DFT results

We ran HSE06 ΔSCF on r2SCAN+rVV10 geometries on a surface Hf atom (bonded to 7 O; 1.5 Å below the adsorbate-free surface's top heavy atom) beside reacted Ta(NtBu)(NEt2)3 (turned into C16H40N4Ta (with H from the slab, on O)) on (-111)-oriented monoclinic HfO2 after surface hydroxylation (2.3 × 10¹⁴ terminal and 2.3 × 10¹⁴ bridging OH groups/cm²) (at a coverage of 0.57/nm²) (remark: its lab check passed, but had no case like this; its calibration, in a metal, may not carry over; other products may be lower; less sure for a transition metal in a compound) and found that its Hf 4f7/2 BE (vs. E_vac of the adsorbate-free surface, one-point calibration to experiment) is 21.11 eV. When a Hf atom (in C6H18HfN3; bonded to 3 N, and to S of the surface) of the adsorbed product of the step S-H* + Hf(NMe2)4 → S-Hf(NMe2)3* + HNMe2 on Ge(100)-(2×1), with one SH and one H on each dimer, and every SH on the same side of the row (coverage 0.78 per nm²) is calculated with PBEsol ΔSCF on r2SCAN+rVV10 geometries (remark: its lab check passed, but had no case like this; its calibration, in a metal, may not carry over; the product may have lower forms; less sure for a transition metal in a compound), the Hf 4f7/2 BE (vs. E_vac of the adsorbate-free surface, one-point calibration to experiment) is 19.90 eV. When a Hf atom (bonded to 4 Cl, and to 2 O of the surface) of intact adsorbed HfCl4 on bare wurtzite ZnO(10-10) (coverage 0.75 per nm²) is calculated with PBEsol ΔSCF on r2SCAN+rVV10 geometries (remark: its lab check passed, but had no case like this; its calibration, in a metal, may not carry over; less sure, as electrons probably drifted into a level that the hole pulls down; less sure for a transition metal in a compound), the Hf 4f7/2 BE (vs. E_vac of the adsorbate-free surface, one-point calibration to experiment) is 22.24 eV. When a Hf atom (in a molecule with no bond to the surface; bonded to 12 C) of intact adsorbed HfCp2Me2 on amorphous Al2O3 with 7.2 OH groups/nm² (at a coverage of 0.90/nm²) is calculated with HSE06 ΔSCF on r2SCAN+rVV10 geometries (remark: its lab check passed, but had no case like this; one small patch, and a learned potential made the glass; the surface is metastable, as it has a lower form; its calibration, in a metal, may not carry over; less sure for a transition metal in a compound), the Hf 4f7/2 BE (vs. E_vac of the adsorbate-free surface, one-point calibration to experiment) is 20.14 eV. We ran HSE06 ΔSCF on r2SCAN+rVV10 geometries on a Hf atom (bonded to 3 N and 5 C, and to O of the surface) of intact adsorbed HfCp(NMe2)3 on bare (111) slab of bixbyite-phase In2O3 (at a coverage of 0.56/nm²) (remark: its lab check passed, but had no case like this; its calibration, in a metal, may not carry over; at best metastable, as a reacted form is lower; less sure for a transition metal in a compound) and found that its Hf 4f7/2 BE (vs. E_vac of the adsorbate-free surface, one-point calibration to experiment) is 21.50 eV. We ran HSE06 ΔSCF on r2SCAN+rVV10 geometries on a Hf atom (in C6H18HfN3; bonded to 3 N, and to As of the surface) of the adsorbed product of the step Hf(NMe2)4 → Hf(NMe2)3* + NMe2* on clean (110) surface of InAs (at a coverage of 0.64/nm²) (remark: its lab check passed, but had no case like this; its calibration, in a metal, may not carry over; the product may have lower forms; less sure for a transition metal in a compound) and found that its Hf 4f7/2 BE (vs. E_vac of the adsorbate-free surface, one-point calibration to experiment) is 20.10 eV. When a Hf atom (in C9H24HfN3; bonded to 3 N, and to 2 N of the surface) of reacted Hf(NEtMe)4 (split into C9H24HfN3 (on Al and N) and C3H8N (on Al)) on clean (10-10) surface of AlN (at a coverage of 0.59/nm²) is calculated with HSE06 ΔSCF on r2SCAN+rVV10 geometries (remark: its lab check passed, but had no case like this; its calibration, in a metal, may not carry over; other products may be lower; less sure for a transition metal in a compound), the Hf 4f7/2 BE (vs. E_vac of the adsorbate-free surface, one-point calibration to experiment) is 21.29 eV. When a Hf atom (bonded to 4 Cl, and to 2 N of the surface) of intact adsorbed HfCl4 on amorphous Si2N2O surface bearing 1.7 NH2, 3.4 OH and 3.4 NH nm⁻² (at a coverage of 0.85/nm²) is calculated with r2SCAN ΔSCF on r2SCAN+rVV10 geometries (remark: its lab check passed, but had no case like this; one small patch, and a learned potential made the glass; the surface is metastable, as it has a lower form; its calibration, in a metal, may not carry over; less sure for a transition metal in a compound), the Hf 4f7/2 BE (vs. E_vac of the adsorbate-free surface, one-point calibration to experiment) is 22.26 eV.